First-principles data

Q: What does r²SCAN+rVV10 with HSE06 band edges give for the RbLuS₂(0001) (R3̄m)/CeO₂(111) (Fm3̄m) interface?
A: The valence band offset ΔEv (positive if lower in CeO₂) is 2.39 eV and the conduction band offset ΔEc (positive if lower in CeO₂) is 2.15 eV.

Task: estimate the r²SCAN with HSE06 band edges result for the Mo₂B/GaN(0001̄) interface (remark: this method failed its lab check).
Answer: n-SBH 0.55 eV and p-SBH 2.60 eV

Task: estimate the r²SCAN+rVV10 result for Zr(0001) (P6₃/mmc) covered by Pt₂B(0001) (P6₃/mmc).
Answer: ideal work of separation 4.67 J/m², minimum distance across the interface d_min 2.62 Å and Φ(Pt₂B) − Φ(Zr) 1.04 eV

Task: estimate the r2SCAN meta-GGA result for the Ru₂Si/c-BN(110) interface.
Answer: interfacial energy 3.83 J/m²

Task: estimate the r2SCAN meta-GGA result for the Ni₄B₃/β-Ga₂O₃(100) interface.
Answer: interfacial energy 2.09 J/m²

Q: What does HSE06 hybrid DFT give for the CdGeAs₂(110) (I4̄2d)/InGaP₂(112) (P4̄m2) [zincblende (110)] interface (remark: not checked against measurements)?
A: The valence band offset ΔEv (positive if lower in InGaP₂) is 0.43 eV and the conduction band offset ΔEc (positive if lower in InGaP₂) is -0.91 eV.

Q: What does r²SCAN+rVV10 with HSE06 band edges give for the PdSe₂ monolayer/TaC(100) interface (remark: the sheet didn't stay whole; this method failed a lab check: a barrier's change between two contacts, against spectra)?
A: The n-SBH is 0.778 eV and the p-SBH is 1.467 eV.

Task: estimate the r²SCAN+rVV10 with HSE06 band edges result for Rh(001)/monoclinic tungsten trioxide-type WO₃(010).
Answer: n-SBH 0.05 eV

Task: estimate the r2SCAN meta-GGA result for a-ZrO₂ covered by AlW (remark: a learned potential made the glass; this method failed a lab check: effective work function on HfO₂).
Answer: metal gate effective work function 3.631 eV

Task: estimate the r²SCAN+rVV10 with HSE06 band edges result for the Pd₃S(111) (Cmcm)/CdS(100) (F4̄3m) interface (remark: this method failed a lab check: a barrier's change between two metals on one substrate).
Answer: n-SBH 0.48 eV and p-SBH 1.63 eV

Q: What does r²SCAN+rVV10 give for monolayer HfSe2 on Ga(010)?
A: The Wad (unrelaxed) is 0.631 J/m², the equilibrium interlayer distance deq is 2.565 Å, the contact work function is 4.785 eV and the vacuum level shift on adding the 2D layer is 0.043 eV.

Q: What does r²SCAN+rVV10 with HSE06 band edges give for a Mo₀.₂₅W₀.₇₅Te₂/MoS₂ van der Waals heterostructure (remark: this method failed a lab check: barrier for holes)?
A: The valence band offset ΔEv (positive if lower in Mo₀.₂₅W₀.₇₅Te₂) is -1.352 eV.